Simulation summary

When C12H16CoN2O6 (space group C2/c) is calculated with HSE06, the calculated direct band gap is 4.09 eV. We ran HSE06 on ErPm2Li3Se6 (space group C2/m) (remark: 4f levels left out) and found that its calculated direct band gap is 2.79 eV.